polar orthorhombic HfO2 (Pca2_1), Zr_Hf-Y_Hf, charge +1, spin 1, about C1 symmetry, nucleus: Hf with 7 O at 2.02 to 2.18 Å, 2.18 Å from the atom with the most spin; PBEsol on HSE06 geometries (remark: the electron may be partly the host's own); N↑ − N↓ in the atom's Voronoi cell -0.015 electrons
C interstitial near the SiO2/4H-SiC(11-20) interface, within the a-SiO2 film, 4.6 Å away from interface no. 2, (1 O, 1 Si)-coordinated at net charge +2, (1 O, 2 Si)-coordinated at net charge -2; HSE06 (remark: one site in one model; includes a wider rearrangement of the stack; its rebonding leaves an atom further out short of a bond; not converged with the cell's size; this method missed its lab check); defect level (+2/0) above EV of 4H-SiC 1.00 eV; (+2/0) level below EC of 4H-SiC 2.14 eV; trap energy ET − EV for the +2/0 transition, with respect to the a-SiO2 valence band 3.20 eV; EC − Et (+2/0, a-SiO2) 4.27 eV